Simulation summary

PBE predicts that Ta₃MoGe₄Si₄ (space group I4mm) has a density of 9.409 g/cm³, a mean distance to the nearest neighbour of 2.707 Å, a lattice constant a of 4.709 Å, a lattice constant c of 16.58 Å, a mean distance from Ta to its 10 nearest neighbours of 2.738 Å and a mean distance from Mo to its 10 nearest neighbours of 2.723 Å. PBE gives an ultrathin sheet of BiSb₃SeTe₅ an electron affinity of 4.32 eV. GFN1-xTB (tight binding) predicts that B4As3N (space group P-43m) has a calculated band gap of 1.42 eV. HSE06 gives neutral antisite Bi on the Te sublattice (BiTe) (6-fold site) in a sheet of bismuth telluride (35-atom cell) an electron affinity of 5.29 eV. LDA predicts that the (001) face of moganite (silica) (3.4 Å film) has an electron affinity of 3.14 eV. Measurements on SiO2 (amorphous) find an electron affinity of 0.9 eV (300 K, approximate). LDA gives the (110) surface of InN (space group F-43m) (3.6 Å film) (remark: doubtful: it includes the strain energy of another functional's geometry) a surface energy of 1.25 J/m2. PET-MAD-S 1.6 (machine-learned potential) predicts that the (010) face of W₂MoGeSi₅ (space group Cm) (6.8 Å film) has a surface energy of 2.10 J/m2. PET-MAD-S 1.6 (machine-learned potential) predicts that a neutral In-on-P antisite (next to 1 Ga and 3 In) in In4GaP2Sb3 (space group Cm) (30-atom cell, from the pure elements) has a defect formation energy of 2.08 eV.